TiGaSr2S5 (Cmc21) was studied in r²SCAN, where its VBM-referenced center of mass of the occupied S 3p partial DOS equals -3.46 eV. Within r²SCAN+rVV10, InCdLiBr4 (P21/m) is found to have a VBM-referenced center of mass of the occupied Br 4p partial DOS of -2.03 eV. AgFr2AsS4 (P-1) was studied in r²SCAN+rVV10, where its VBM-referenced center of mass of the occupied S 3p partial DOS equals -2.00 eV. Within r²SCAN+rVV10, K2Rh2USe6 (C2/m) is found to have a VBM-referenced center of mass of the occupied U 5f partial DOS of -0.49 eV, a Se 4p orbital occupancy per atom of 4.5 and a VBM-referenced center of mass of the occupied Se 4p partial DOS of -3.11 eV. Within r²SCAN+rVV10, Pa2Cs2Se5 (Cmce) is found to have a VBM-referenced center of mass of the occupied Se 4p partial DOS of -3.11 eV. Within r²SCAN+rVV10, AgLaSrSe3 (Cmcm) is found to have a VBM-referenced center of mass of the occupied Se 4p partial DOS of -1.94 eV. Al2La6SiS14 (P3) was studied in r²SCAN, where its VBM-referenced center of mass of the occupied S 3p partial DOS equals -2.01 eV. ThBa3Te7 (Imm2) was studied in r²SCAN+rVV10, where its VBM-referenced center of mass of the occupied Te 5s partial DOS equals -10.18 eV, its Te 5p orbital occupancy per atom equals 4.7 and its VBM-referenced center of mass of the occupied Te 5p partial DOS equals -1.78 eV. Sn4CaTe5 (I4/mmm) was studied in r²SCAN+rVV10, where its VBM-referenced center of mass of the occupied Te 5p partial DOS equals -3.03 eV. Within r²SCAN+rVV10, RaKAsS4 (P21/m) is found to have a VBM-referenced center of mass of the occupied S 3p partial DOS of -1.64 eV. Within r²SCAN+rVV10, HgCeCsBr6 (P312) is found to have a VBM-referenced center of mass of the occupied Hg 5d partial DOS of -7.08 eV, a Br 4p orbital occupancy per atom of 5.5 and a VBM-referenced center of mass of the occupied Br 4p partial DOS of -2.99 eV. AlRbCs2Cl6 (Fm-3m) was studied in r²SCAN+rVV10, where its VBM-referenced center of mass of the occupied Cl 3p partial DOS equals -1.22 eV. NbRb2I2Cl4 (Fmmm) was studied in r²SCAN+rVV10, where its VBM-referenced center of mass of the occupied Cl 3p partial DOS equals -3.74 eV. FeTlSe2 (C2/m) was studied in r²SCAN+rVV10, where its VBM-referenced center of mass of the occupied Se 4p partial DOS equals -2.53 eV. Within r²SCAN+rVV10, PaKCs2S4 (P2/m) is found to have a VBM-referenced center of mass of the occupied Pa 5f partial DOS of -0.96 eV, a S 3p orbital occupancy per atom of 4.8 and a VBM-referenced center of mass of the occupied S 3p partial DOS of -1.37 eV. TiCrCs2S4 (Fddd) was studied in r²SCAN+rVV10, where its VBM-referenced center of mass of the occupied S 3p partial DOS equals -3.19 eV. InLiKI3 (P21/m) was studied in r²SCAN+rVV10, where its VBM-referenced center of mass of the occupied I 5p partial DOS equals -1.97 eV. ZrCrAgS4 (P2/m) was studied in r²SCAN, where its VBM-referenced center of mass of the occupied S 3p partial DOS equals -3.04 eV. Within r²SCAN, UMg2K3S6 (C2/m) is found to have a VBM-referenced center of mass of the occupied S 3p partial DOS of -1.83 eV. CrBiI6 (C2) was studied in r²SCAN+U+rVV10, where its VBM-referenced center of mass of the occupied I 5p partial DOS equals -1.73 eV. PbLiCsSe2 (C2/m) was studied in r²SCAN+rVV10, where its VBM-referenced center of mass of the occupied Se 4p partial DOS equals -1.53 eV. PuLiRb2Cl6 (Fm-3m) was studied in r²SCAN+U, where its VBM-referenced center of mass of the occupied Cl 3p partial DOS equals -2.81 eV. Within r²SCAN+rVV10, Tl2CsBr2Cl (I4/mmm) is found to have a VBM-referenced center of mass of the occupied Br 4p partial DOS of -1.64 eV, a Cl 3p orbital occupancy per atom of 5.7 and a VBM-referenced center of mass of the occupied Cl 3p partial DOS of -1.77 eV. BaAl2Te4 (Cccm) was studied in r²SCAN+rVV10, where its VBM-referenced center of mass of the occupied Te 5p partial DOS equals -1.65 eV. UHg3Se2Cl6 (C2/m) was studied in r²SCAN+rVV10, where its VBM-referenced center of mass of the occupied Se 4p partial DOS equals -3.26 eV, its Cl 3p orbital occupancy per atom equals 5.4 and its VBM-referenced center of mass of the occupied Cl 3p partial DOS equals -3.28 eV. Within r²SCAN+rVV10, BaAsS2 (P21/c) is found to have a VBM-referenced center of mass of the occupied S 3p partial DOS of -2.56 eV. CdPbCaBr6 (P-31c) was studied in r²SCAN+rVV10, where its VBM-referenced center of mass of the occupied Br 4p partial DOS equals -1.43 eV. UNaICl4 (C2/m) was studied in r²SCAN+U, where its VBM-referenced center of mass of the occupied Cl 3p partial DOS equals -2.38 eV. InGdBa2Se5 (Cmc21) was studied in r²SCAN+rVV10, where its VBM-referenced center of mass of the occupied In 5s partial DOS equals -5.87 eV, its In 5p orbital occupancy per atom equals 1.6, its Se 4p orbital occupancy per atom equals 4.9 and its VBM-referenced center of mass of the occupied Se 4p partial DOS equals -1.55 eV. Within r²SCAN+rVV10, HgNdCsSe3 (Cmcm) is found to have a VBM-referenced center of mass of the occupied Se 4p partial DOS of -1.59 eV. Within r²SCAN+rVV10, CuCeFrS3 (Cmcm) is found to have a VBM-referenced center of mass of the occupied S 3p partial DOS of -2.36 eV. ThLiRbTe3 (Cmcm) was studied in r²SCAN+rVV10, where its VBM-referenced center of mass of the occupied Te 5s partial DOS equals -9.63 eV, its Te 5p orbital occupancy per atom equals 4.7 and its VBM-referenced center of mass of the occupied Te 5p partial DOS equals -1.23 eV.